Calculated properties

* (102)-oriented chalcopyrite CdGeP2 surface: r2SCAN+rVV10 surface energy γ 0.88 J/m²
* (110)-oriented zinc-blende AlSb surface: r2SCAN+rVV10 surface energy γ 0.77 J/m²
* (110)-oriented V2Mg3O8 surface in Cmce, no. 64: r2SCAN+rVV10 surface energy γ 1.21 J/m²
* Mg4Cd11SnTe16 in I-42m, (101) surface: r²SCAN surface energy γ 0.24 J/m²
* Mg40CdZn7N32 in Imm2, (121) surface: r²SCAN (remark: may be polar) surface energy γ 1.47 J/m²
* (10-10)-oriented AuSb surface in P63/mmc, no. 194: r2SCAN+rVV10 surface energy γ 0.63 J/m²
* (110)-oriented BeRh2Ti surface in Fm-3m, no. 225: r²SCAN surface energy γ 2.56 J/m²
* (321)-oriented Co surface in Im-3m, no. 229: r²SCAN surface energy γ 2.72 J/m²; vs measured: Co (Fm-3m): mean surface energy 2.282 J/m² (high temperature, near melting point)
* (012)-oriented Zn5Au5Nd2 surface in Pmmm, no. 47: r²SCAN surface energy γ 1.12 J/m²
* (221)-oriented Re2NbTi surface in Fm-3m, no. 225: r²SCAN surface energy γ 3.41 J/m²
* (310)-oriented Sc2MgSe4 spinel surface: r2SCAN+rVV10 surface energy γ 0.77 J/m²
* In2AlP3 in I-4m2, (100) surface: r2SCAN+rVV10 surface energy γ 0.94 J/m²
* Pt3Be2 in P-3m1, (11-20) surface: r²SCAN surface energy γ 2.10 J/m²
* NpRuGa2 in P21/m, (12-1) surface: r²SCAN surface energy γ 1.27 J/m²
* (010)-oriented ordered Cd0.2Zn0.8O surface in Cc, no. 9: r²SCAN surface energy γ 1.02 J/m²
* NaNdPdO3 in C2/m, (001) surface: r²SCAN surface energy γ 0.46 J/m²